Calculated properties

InGa3Al4P6As2 [Cm]; PET-OMAD-S (machine-learned potential); Hill shear modulus: 38.43 GPa; aggregate Young's modulus Y (VRH): 98.50 GPa; maximum phonon frequency at Γ (simulation cell): 422.0 cm-1; formation energy referenced to the Amm2 phases of Ga2Al2P3As and In2Al2P3As: 7.254 meV per atom; νH: 0.281; empirically estimated Vickers hardness: 5.803 GPa
Ge2TeSe [R3m]; PET-OMat-S (machine-learned potential); Hill shear modulus: 20.34 GPa; aggregate Young's modulus Y (VRH): 50.39 GPa; C11: 75.37 GPa; C12: 22.28 GPa; C13: 20.96 GPa; C33: 33.40 GPa
Cd8SeSTe6 [Cm]; Stillinger-Weber (force field); Hill shear modulus: 22.61 GPa; aggregate Young's modulus Y (VRH): 58.22 GPa; maximum phonon frequency at Γ (simulation cell): 328.9 cm-1; formation energy referenced to the Pm phases of Cd4SeTe3 and Cd4STe3: 0.063 meV per atom; νH: 0.288; polycrystalline longitudinal sound velocity: 3.624 km/s
In3AlGa2P5As [P1]; PET-OMAD-S (machine-learned potential); Hill shear modulus: 33.93 GPa; aggregate Young's modulus Y (VRH): 87.47 GPa; maximum phonon frequency at Γ (simulation cell): 423.9 cm-1; formation energy referenced to the Cm phases of In3Ga3P5As and In3Al3P5As: 0.945 meV per atom; νH: 0.289; empirically estimated Vickers hardness: 5.124 GPa
GeSnSiN4 [Cm]; PET-OMat-S (machine-learned potential); Hill shear modulus: 135.3 GPa; aggregate Young's modulus Y (VRH): 330.5 GPa; maximum phonon frequency at Γ (simulation cell): 857.0 cm-1; formation energy referenced to the R3m phases of GeSi2N4 and GeSn2N4: 60.66 meV per atom
BiSbSe3 [R3m]; PET-OMat-S+D3(BJ) (machine-learned potential); Hill shear modulus: 19.34 GPa; aggregate Young's modulus Y (VRH): 49.75 GPa; C11: 76.98 GPa; C12: 24.83 GPa; C13: 26.12 GPa; C33: 48.86 GPa
ZrTiSi2 [Pmn21]; SevenNet-0 (machine-learned potential); Hill shear modulus: 63.28 GPa; aggregate Young's modulus Y (VRH): 164.7 GPa
Bi2AlGaO6 [R3]; SevenNet-l3i5+D3(BJ) (machine-learned potential); Hill shear modulus: 68.32 GPa; aggregate Young's modulus Y (VRH): 174.9 GPa; maximum phonon frequency at Γ (simulation cell): 701.4 cm-1; formation energy referenced to the R3c phases of BiGaO3 and BiAlO3: 6.247 meV per atom; νH: 0.280; polycrystalline longitudinal sound velocity: 5.043 km/s
Ta2WCN2 [Amm2]; MACE-MPA-0 (machine-learned potential); Hill shear modulus: 131.9 GPa; aggregate Young's modulus Y (VRH): 349.7 GPa
ScSbSe2Te [R3m]; SevenNet-l3i5+D3(BJ) (machine-learned potential); Hill shear modulus: 15.39 GPa; aggregate Young's modulus Y (VRH): 40.71 GPa; C11: 64.12 GPa; C12: 26.46 GPa; C13: 28.73 GPa; C33: 49.75 GPa
Ba2SrTi3O9 [P-3m1]; rigid-ion Morse (force field); Hill shear modulus: 89.52 GPa; aggregate Young's modulus Y (VRH): 227.3 GPa; maximum phonon frequency at Γ (simulation cell): 760.0 cm-1; νH: 0.270; polycrystalline longitudinal sound velocity: 7.044 km/s; vt (polycrystal): 3.956 km/s
HfTiGeSi3 [C2]; PET-OMat-S (machine-learned potential); Hill shear modulus: 87.99 GPa; aggregate Young's modulus Y (VRH): 214.4 GPa; νH: 0.218; polycrystalline longitudinal sound velocity: 6.016 km/s; vt (polycrystal): 3.611 km/s; Debye temperature derived from elastic moduli: 474.8 K
TlAg [Pm-3m]; PBE+D3(BJ); Hill shear modulus: 3.53 GPa; aggregate Young's modulus Y (VRH): 10.35 GPa; νH: 0.467
Si5C3Ge2 [I-4m2]; PET-OMat-S (machine-learned potential); Hill shear modulus: 64.14 GPa; aggregate Young's modulus Y (VRH): 165.4 GPa; C11: 178.8 GPa; C12: 103.1 GPa; C13: 100.5 GPa; C33: 216.8 GPa
Na6ZnSe3S [P63mc]; PET-OMat-S (machine-learned potential); Hill shear modulus: 11.40 GPa; aggregate Young's modulus Y (VRH): 29.91 GPa; C11: 43.22 GPa; C12: 23.17 GPa; C13: 16.78 GPa; C33: 39.84 GPa
Mg2Hg2Se2TeS [Pm]; GGA-PBE; Hill shear modulus: 14.10 GPa; aggregate Young's modulus Y (VRH): 38.00 GPa; maximum phonon frequency at Γ (simulation cell): 285.1 cm-1
Y4O4Br3Cl [I4mm]; SevenNet-0 (machine-learned potential); Hill shear modulus: 14.04 GPa; aggregate Young's modulus Y (VRH): 34.51 GPa; maximum phonon frequency at Γ (simulation cell): 583.1 cm-1; νH: 0.229
Na3Ag2Cl5 [Immm]; GGA-PBEsol; Hill shear modulus: 12.89 GPa; aggregate Young's modulus Y (VRH): 34.53 GPa
Hf2Zr2TiN5 [R-3m]; PET-MAD-S 1.6 (machine-learned potential); Hill shear modulus: 137.0 GPa; aggregate Young's modulus Y (VRH): 339.6 GPa; C11: 385.8 GPa; C12: 112.5 GPa; C13: 150.0 GPa; C33: 361.1 GPa
SnSi5 [I-4m2]; GGA-PBEsol; Hill shear modulus: 50.99 GPa; aggregate Young's modulus Y (VRH): 126.6 GPa; C11: 158.1 GPa; C12: 31.57 GPa; C13: 55.73 GPa
CuMg2GaS4 [I-42m]; SevenNet-0 (machine-learned potential); Hill shear modulus: 24.46 GPa; aggregate Young's modulus Y (VRH): 64.80 GPa; C11: 81.52 GPa; C12: 51.42 GPa; C13: 51.39 GPa; C33: 82.11 GPa
Nb2GeSe [Imm2]; PET-MAD-S 1.6 (machine-learned potential); Hill shear modulus: 87.79 GPa; aggregate Young's modulus Y (VRH): 220.5 GPa; νH: 0.256; polycrystalline longitudinal sound velocity: 5.809 km/s; vt (polycrystal): 3.327 km/s; Debye temperature derived from elastic moduli: 422.6 K
BaEuO2 [P4/mmm]; GGA-PBE; Hill shear modulus: 44.89 GPa; aggregate Young's modulus Y (VRH): 113.1 GPa; largest single-site spin moment (m_max): 6.683 μB; νH: 0.260; polycrystalline longitudinal sound velocity: 4.453 km/s; vt (polycrystal): 2.537 km/s
Al3GaPN3 [P63mc]; PET-MAD-S 1.6+D3(BJ) (machine-learned potential); Hill shear modulus: 89.34 GPa; aggregate Young's modulus Y (VRH): 227.6 GPa; C11: 283.9 GPa; C12: 113.4 GPa; C13: 97.02 GPa; C33: 326.5 GPa